Si(001) 2×1 surface, H-terminated away from the reaction site, with one Sn atom immediately beneath the site, reaction Si2H6(g) → SiH3* + SiH3* (dissociative adsorption) at the two atoms of one dimer (bare Si and bare Si), 2.36 nm² simulation cell | transition-state theory on r²SCAN+rVV10 (remark: this method missed its lab check on barriers) | log10 of the rate constant of crossing the barrier in s⁻¹ (from the adsorbed state, 800 °C) 10.3 | log10 of the rate constant of crossing the barrier in s⁻¹ (from the adsorbed state, 1000 °C) 10.7
otherwise clean 2×1-reconstructed Si(001) with one Ga atom at the closest like top site that shares no bond with the site, reaction H* + H* → H2(g) (recombinative desorption) at neighbouring atoms of two dimers in one row (Si-H and Si-H), 2.36 nm² simulation cell | transition-state theory on r²SCAN+rVV10 (remark: this method missed its lab check on barriers; a bare dimer is flat rather than buckled in some state) | log10 of the rate constant of crossing the barrier in s⁻¹ (400 °C) -2.3 | log10 of the rate constant of crossing the barrier in s⁻¹ (600 °C) 1.5 | log10 of the rate constant of crossing the barrier in s⁻¹ (800 °C) 3.9 | log10 of the rate constant of crossing the barrier in s⁻¹ (1000 °C) 5.5